DFT results

ordered Ga2Si0.5Ge0.5Te (No. 82) was studied in GLLB-SC (remark: doubtful), where its mean electron mass equals 0.15 electron masses. Within optB88-vdW, the (110) surface of Mn2Au3Al (P4mm) (4.8 Å film) is found to have a net moment of 1.41 μB per atom. BaAl2S4 (No. 66) was studied in DFT (r2SCAN), where its lattice constant a equals 5.918 Å, its lattice constant b equals 11.01 Å, its lattice constant c equals 11.06 Å, its density equals 2.945 g/cm³, its mean distance to the nearest neighbour equals 2.395 Å and its mean distance from Ba to its 8 nearest neighbours equals 3.287 Å. A neutral vacant Cr site in KCrSeTe (No. 160) (28-site supercell) was studied in hybrid DFT (HSE06) (remark: doubtful: the moment doesn't fit the electron count, so bands are partly filled on this k-mesh), where its calculated widest gap near the Fermi level equals 0.668 eV, its calculated gap between filled and empty levels equals 0.000 eV, its net spin moment of the cell equals 16 μB and its largest spin moment on one atom equals 3.274 μB.